First-principles data

Crystal & Space group & System & Theory & Remark & Result \\
\hline
Al7BN8 & Cm, No. 8 & Pd-for-Al substitution (PdAl), an ordered alloy, on the 4b site with 4 N neighbours at a mean 1.90 Å & r²SCAN with HSE06 band edges & less sure for a partly filled d or f shell; the host's gap may be too narrow & transition level above valence band (0/-1) 2.51 eV; transition level below conduction band (0/-1) 2.57 eV; transition level above valence band (-1/-2) 3.15 eV; transition level below conduction band (-1/-2) 1.93 eV \\
single interstitial Ir atom in a-SrTiO3 & - & mean over cells' lowest sites & r²SCAN & not checked against measurements; a learned potential made the glass & transition level above valence band (+3/+2) 1.48 eV; transition level above valence band (+2/+1) 1.61 eV; transition level above valence band (+1/-1) 2.54 eV \\
HfZrO4 & Pc, No. 7 & Fe-for-Hf substitution (FeHf), net spin 5 μB at charge +1 and 6 μB at charge 0 & HSE06 & the same atoms are lower as another defect; the spin is unsure; the host itself traps this carrier about as well & transition level above valence band (+1/0) 0.66 eV; transition level below conduction band (+1/0) 4.96 eV \\
4H-SiC & P63mc & Sc on Si's site next to a vacancy of C, in its lowest form at each charge & DD-r²SCAN & the spin is unsure; not checked against measurements & transition level above valence band (0/-1) 2.21 eV; pressure coefficient of the transition level's height above the valence band (0/-1) 0 meV/GPa; pressure coefficient of the transition level's depth below the conduction band (0/-1) 3 meV/GPa \\
cubic BN & - & complex formed by a N monovacancy and a Si-for-B substitution (VN–SiB), in its lowest form at each charge & DD-r²SCAN & not checked against measurements & transition level above valence band (+1/0) 3.20 eV; pressure coefficient of the transition level's height above the valence band (+1/0) -3 meV/GPa; pressure coefficient of the transition level's depth below the conduction band (+1/0) 7 meV/GPa \\
extra gallium atom in amorphous SiOₓ where x = 1.75 & - & mean over cells' lowest sites & DD-PBE0 on r²SCAN geometries & not checked against measurements; the glass is a bond-switching model & transition level above valence band (+1/0) 4.89 eV \\
alpha-Al2O3 & R-3c & F on O's site next to Hf on Al's site, in its lowest form at each charge & HSE06 & its two charges lie on unlike sites or axes; not checked against measurements & transition level above valence band (0/-1) 6.64 eV; pressure coefficient of the transition level's height above the valence band (0/-1) -18 meV/GPa; pressure coefficient of the transition level's depth below the conduction band (0/-1) 70 meV/GPa \\
C & Fd-3m & Mn on C's site, net spin 2 μB at charge +1 and 1 μB at charge 0 & HISS & this method missed its lab check & transition level above valence band (+1/0) 1.62 eV; transition level below conduction band (+1/0) 4.39 eV \\
InAl3P4 & P-43m, No. 215 & Mo interstitial defect (Mo_i), an ordered alloy & G₀W₀@r²SCAN + r²SCAN relaxation energies & a lower state may be missing; less sure for a partly filled d or f shell; the host's gap may be too narrow; not converged with the cell's size; not checked against measurements & transition level above valence band (+1/0) 1.36 eV \\
alpha-TeO2 & P41212 & Pd on Te's site & r²SCAN with HSE06 band edges & less sure for a partly filled d or f shell; the host's gap may be too narrow & transition level above valence band (-2/-3) 3.20 eV; transition level below conduction band (-2/-3) 0.96 eV \\
tetragonal SrTiO3 & - & Ti monovacancy (VTi), net spin 1 μB at charge -3 and 0 μB at charge -4 & DD-r²SCAN & one charge is never the lowest (negative U); depends on the cell's size; the host itself traps this carrier about as well; may include a distortion of the host itself & transition level above valence band (-3/-4) 0.79 eV; transition level below conduction band (-3/-4) 2.96 eV \\
Sb_Bi in free-standing monolayer BiOCl & - & - & HSE06 & one charge is never the lowest in HSE06 (negative U); such values missed their lab check & transition level above valence band (+2/+1) 1.53 eV; transition level below conduction band (+2/+1) 2.24 eV; transition level relative to the vacuum level (+2/+1) -6.65 eV; transition level above valence band (+1/0) 0.70 eV; transition level below conduction band (+1/0) 3.07 eV; transition level relative to the vacuum level (+1/0) -7.47 eV \\
fluorite CaF2 & - & complex formed by a H interstitial defect and a Na-for-Ca substitution (H_i–Na_Ca), in its lowest form at each charge & HSE06 & not checked against measurements & transition level above valence band (+1/0) 0.78 eV; pressure coefficient of the transition level's height above the valence band (+1/0) -17 meV/GPa; pressure coefficient of the transition level's depth below the conduction band (+1/0) 93 meV/GPa \\
interstitial Pd atom in amorphous hydrogenated silicon nitride, a-SiN:H, containing 20 at.% H & - & mean over cells' lowest sites & PBEsol on r²SCAN geometries & not checked against measurements; the glass is a bond-switching model; the guest binds to a flaw of the glass in some cells & transition level above valence band (+2/0) 0.74 eV; transition level above valence band (0/-1) 2.82 eV \\
GaN & - & complex formed by the N self-interstitial and a S-for-N substitution (N_i–S_N), in its lowest form at each charge & HSE06 & the pair may not be bound; not checked against measurements & transition level above valence band (+1/0) 1.08 eV; pressure coefficient of the transition level's height above the valence band (+1/0) -2 meV/GPa; pressure coefficient of the transition level's depth below the conduction band (+1/0) 40 meV/GPa \\
AlN & - & complex formed by a Zr-for-Al substitution and a Ti-for-Al substitution (ZrAl–TiAl), in its lowest form at each charge & HSE06 & the spin is unsure; not checked against measurements & transition level above valence band (0/-1) 4.70 eV; pressure coefficient of the transition level's height above the valence band (0/-1) 8 meV/GPa; pressure coefficient of the transition level's depth below the conduction band (0/-1) 36 meV/GPa \\
rutile MgF2 & - & Ag interstitial defect (Ag_i) & DD-RSH-CAM & a lower state may be missing; less sure for a partly filled d or f shell; the carriers may be the host's own; a charge may not be stable; the host's gap may be too wide; the guest may have taken a host atom's site; this method missed its lab check & transition level above valence band (+3/+2) 2.09 eV; transition level below conduction band (+3/+2) 12.13 eV \\
monoclinic ZrO2 & P21/c & Cl on O's site next to Ta on Zr's site, in its lowest form at each charge & DD-r²SCAN & not checked against measurements & transition level above valence band (0/-2) 5.60 eV; pressure coefficient of the transition level's height above the valence band (0/-2) 26 meV/GPa; pressure coefficient of the transition level's depth below the conduction band (0/-2) -24 meV/GPa \\
tellurobismuthite (Bi2Te3) & - & Pb-for-Bi substitution (PbBi) & r²SCAN+rVV10 with HSE06 band edges + a hydrogenic model with r²SCAN's band mass & spin-orbit coupling matters here, and is left out; this method missed its lab check & transition level above valence band (0/-1) 0.00 eV; transition level below conduction band (0/-1) 0.84 eV \\
Si2CN4 & Aea2, No. 41 & S-for-N substitution (SN), on the 8b site with 1 C neighbours at a mean 1.21 Å & HSE06 & the host's gap may be too narrow; this method missed its lab check & transition level above valence band (0/-1) 3.20 eV; transition level below conduction band (0/-1) 2.58 eV \\
MgZn7Se8 & F-43m, No. 216 & Si interstitial defect (Si_i), an ordered alloy & r²SCAN with HSE06 band edges & a lower state may be missing; the guest may have taken a host atom's site; an unsure finite-size correction; the host's gap may be too narrow & transition level above valence band (+4/+2) 0.76 eV; transition level below conduction band (+4/+2) 1.74 eV \\
Si & - & complex formed by the Si self-interstitial and substitutional As (Si_i–As_Si), net spin 0 μB at charge +1 and 1 μB at charge 0 & HISS & it has rearranged away from the named sites; this method missed its lab check & transition level above valence band (+1/0) 0.46 eV; transition level below conduction band (+1/0) 0.95 eV \\
MgZnSe2 & P-4m2 & Al on Mg's site, an ordered alloy & DD-RSH-CAM + a hydrogenic model with r²SCAN's band mass & this method missed its lab check & transition level above valence band (+1/0) 3.71 eV; transition level below conduction band (+1/0) 0.04 eV \\
cristobalite-like GeSe2 & I-42d, No. 122 & Bi-for-Se substitution (BiSe) & DD-RSH-CAM & spin-orbit coupling matters here, and is left out; this method missed its lab check & transition level above valence band (+1/0) 1.27 eV; transition level below conduction band (+1/0) 1.58 eV; transition level above valence band (0/-1) 1.99 eV; transition level below conduction band (0/-1) 0.86 eV \\